DFT results

Br/Nb(110) with 3.3 Br atoms nm⁻² adsorbed on the originally clean surface (0.92 nm² cell) was studied in r2SCAN+rVV10, where its broken back-bond count per simulation cell equals 0.

Interstitial H (charge -1; 0.1 Å into the Si0.75Ge0.25 from the interface; nearest its centre are H at 0.0 Å, Si at 1.5 Å and O at 2.3 Å) in a stack of film of SiO2 on (110) Si0.75Ge0.25 fully strained to Si was studied in PBEsol on HSE06 geometries (remark: atoms' shifts narrowly missed their lab check; one small model of the interface), where its defect-induced Si 2p BE shift in the initial-state approximation (one atom, 3.2 Å from the defect center) equals -0.40 eV, its defect-induced O 1s BE shift in the initial-state approximation (one atom, 3.2 Å from the defect center) equals -0.25 eV, its defect-induced O 1s BE shift in the initial-state approximation (one atom, 3.3 Å from the defect center) equals -0.23 eV, its defect-induced initial-state Si 2p binding-energy shift for one atom 3.4 Å from the defect center (lower-valued of 2 site types at that distance) equals -0.62 eV, its defect-induced Si 2p core-level binding energy shift (initial-state approximation, single atom at 3.4 Å from the defect centre, higher-valued of 2 groups there) equals -0.21 eV and its defect-induced O 1s BE shift in the initial-state approximation (one atom, 3.6 Å from the defect center) equals -0.33 eV.

Within ωB97X-D3(BJ), an intermediate in the gas-phase exchange of ligands between InF3 and SnCl4 to give InClF2 and SnCl3F (singlet, with both the old and the new bonds) is found to have a Sn-F bond distance (bond that forms during the reaction) of 2.14 Å and a Sn–F Mayer BO (bond made in the reaction) of 0.39.

diffusion of the pair of substitutional Ta and a vacancy on Si sites along the (112)[1-10] symmetric tilt grain boundary in C11b WSi2 was studied in r2SCAN (remark: not checked against measurements), where its segregation energy referenced to the identical defect in bulk WSi2 (negative values favor segregation) equals -2.84 eV.

Bi_Ge–S_Ge in Ge (net spin 0 μB at charge +1 and 1 μB at charge 0) was studied in HSE06 + one-dimensional multiphonon theory (remark: it has rearranged away from the named sites; one charge is never the lowest (negative U); the carrier changes its orbital on the way; from an extrapolated curve; near or past the s-wave limit, so it only shows fast capture; such values missed their lab check badly, and real capture can be far faster), where its direct multiphonon electron capture cross-section at 300 K, charge state +1 equals 1.2e-13 cm², its direct multiphonon electron capture cross-section at 150 K, charge state +1 equals 1.3e-13 cm², its direct multiphonon electron capture cross-section at 450 K, charge state +1 equals 9.2e-14 cm², its direct multiphonon rate coefficient for electron capture at T = 300 K into the defect with initial charge q = +1 equals 3e-06 cm³/s and its apparent activation energy for thermally activated electron capture, from σn(T) near 300 K, capture at charge +1 equals -0.01 eV.

Y_Al–Zn_Al in sapphire (Al2O3) (in its lowest form at each charge) was studied in HSEsol (remark: not checked against measurements), where its ΔV_rel (q = +1, EF = EV) equals 18.3 Å3 and its relaxation volume (charge state +1, electron reservoir at the CBM) equals 26.2 Å3.

Within HSE06, Sn_Hf–N_i in monoclinic HfO2 (charge 0, spin 1/2, about C1 symmetry, nucleus: Sn with 5 O at 2.02 to 2.14 Å and 1 N at 2.09 Å, part of the defect, 2.09 Å from the atom with the most spin) (remark: the isotropic part lacks core polarization) is found to have a smallest-magnitude ¹¹⁹Sn A-tensor principal component of 223 MHz, an intermediate-magnitude principal value of the ¹¹⁹Sn hyperfine tensor of 232 MHz and a principal ¹¹⁹Sn hyperfine coupling constant of largest magnitude of 246 MHz.

Within r2SCAN, Ag_Zn–Si_Zn in ZnO (charge +1) (remark: such values missed their lab check) is found to have an initial-state O 1s BE shift vs. pristine bulk (one atom, 1.2 Å from defect center) of 0.91 eV, an initial-state O 1s BE shift vs. pristine bulk (one atom, 2.3 Å from defect center) of 1.39 eV, an initial-state O 1s BE shift vs. pristine bulk (one atom, 2.4 Å from defect center) of 1.35 eV, an initial-state O 1s BE shift vs. pristine bulk (one atom, 2.7 Å from defect center) of -0.20 eV, an initial-state O 1s BE shift vs. pristine bulk (one atom, 2.8 Å from defect center) of -0.10 eV and an initial-state O 1s BE shift vs. pristine bulk (one atom, 3.2 Å from defect center) of 1.34 eV.

the Mo(111) slab with a single Mg-for-Mo substitution at 5.2 Å depth was studied in RPBE on rescaled rev-vdW-DF2 geometries (remark: the same calculation in rev-vdW-DF2 missed its lab check on pure metals), where its energy to replace one molybdenum atom with magnesium using the elemental solids as reservoirs equals 1.30 eV.

the (V_O + H) complex near the interface of a Hf0.5Zr0.5O2/SiO2 stack on a Si(001) substrate (0.1 Å into the amorphous SiO2 from interface 2, the first interface of SiO2 with Hf0.5Zr0.5O2) was studied in HSE06 (remark: one site in one model; not checked against measurements), where its dissociation energy for release of a free H atom, defect charge q = +1 in both initial and final states equals 3.60 eV, its energy gained on binding a free hydrogen atom when the Fermi level lies at the valence band maximum of silicon equals 2.62 eV, its binding energy Eb with respect to a free H atom (EF at Si mid-gap, Eb > 0 if bound) equals 3.18 eV and its energy gained on binding a free hydrogen atom when the Fermi level lies at the conduction band minimum of silicon equals 3.49 eV.

Within LAK + Landauer transport, Sn at the (210)[001] Σ5 STGB of bcc W (substituting for W, 1.11 solute atoms per nm²) (remark: the same calculation in r2SCAN missed its lab check on pure metals' clean boundaries; may not be converged) is found to have an increase in resistance-area product over the clean boundary of 0.090 fΩ m², an area-specific resistance of 1.68 fΩ m², a 1 − T̄ (T̄ = mean electron transmission probability) of 55.6 % and a Landauer–Büttiker conductance per unit area of 0.3312 ×10¹⁵ S/m².

Within r2SCAN+rVV10 on r2SCAN geometries, an isolated Ni atom dissolved in borosilicate glass (B/Si = 4/15) (charge +2, Fermi level at mid-gap, mean over cells' lowest sites) (remark: not checked against measurements; the glass is a bond-switching model) is found to have an insertion energy relative to bulk Ni of 4.25 eV and an insertion energy relative to an isolated Ni atom of -0.59 eV.